First-principles data

Compound  Case  Functional  Remark  ETS relative to the gas-phase reactant [eV]
N2H4(ads) → 2 NH2(ads) on Ru(0001) with 5.9 preadsorbed Cl atoms per nm²  surface cell area 1.02 nm²  optB88-vdW//rev-vdW-DF2  the same calculation in rev-vdW-DF2 missed its lab check on clean surfaces' barriers; any barrier to entering the layer is left out  -1.45
the reaction MoHCp(CO)3* → MoCp(CO)3* + H* on Mo(110) precovered with 9.1 CO per nm²  1.75 nm² cell  RPBE//rev-vdW-DF2  any barrier to entering the layer is left out  -0.53